Simulation summary

Crystal & Space group & Case & Theory & Remark & Seebeck coefficient at 600 K (doping 1e+18 per cm³) [μV/K] & Seebeck coefficient at 600 K (doping 1e+19 per cm³) [μV/K] & Seebeck coefficient at 600 K (doping 1e+20 per cm³) [μV/K] & Seebeck coefficient at 600 K (doping 1e+21 per cm³) [μV/K] \\
\hline
LuBi3O6 & R-3, #148 & hole carriers & HSE06 + spin-orbit coupling & - & 733 & 535 & 337 & 144 \\
Ba3Sc2F12 & P4/mbm, #127 & conduction electrons & r²SCAN + spin-orbit coupling & The electrons are so heavy that they may hop rather than move in bands, which the calculation assumes & -807 & -609 & -410 & -214 \\